r2SCAN molecular dynamics gives a struck As lattice atom in GaAs (space group F-43m) (PKA coordinated by 4 Ga, 144-atom supercell, 0 K, recoil direction [0.32 -0.48 1], 26° from the direction to a bonded neighbor, impact parameter 1.1 Å with the Ga atom 2.2 Å ahead) (remark: not checked against measurements; from the kinematics of one head-on collision with a free atom) a minimum incident H ion energy to transfer the threshold displacement energy (any surviving defect) of 313 eV, a minimum incident He ion energy to transfer the threshold displacement energy (any surviving defect) of 85.2 eV, a minimum incident B ion energy to transfer the threshold displacement energy (any surviving defect) of 37.2 eV, a minimum incident F ion energy to transfer the threshold displacement energy (any surviving defect) of 25.4 eV, a minimum incident Ar ion energy to transfer the threshold displacement energy (any surviving defect) of 18.1 eV and a minimum incident As ion energy to transfer the threshold displacement energy (any surviving defect) of 16.4 eV.

r2SCAN molecular dynamics gives a recoiling N atom in AlN (space group P63mc) (wurtzite structure, bonded to 4 Al, 192-atom cell at 0 K, kicked along [-0.37 1 -0.63 0.32], 20° from pointing at a bonded neighbour, on a line that passes 0.7 Å from the Al atom 1.8 Å ahead) (remark: not checked against measurements; from the kinematics of one head-on collision with a free atom) a minimum incident H ion energy to transfer the threshold displacement energy (any surviving defect) of 149 eV, a minimum incident He ion energy to transfer the threshold displacement energy (any surviving defect) of 54.1 eV, a minimum incident B ion energy to transfer the threshold displacement energy (any surviving defect) of 38.0 eV, a minimum incident F ion energy to transfer the threshold displacement energy (any surviving defect) of 38.3 eV, a minimum incident Ar ion energy to transfer the threshold displacement energy (any surviving defect) of 48.6 eV and a minimum incident As ion energy to transfer the threshold displacement energy (any surviving defect) of 70.5 eV.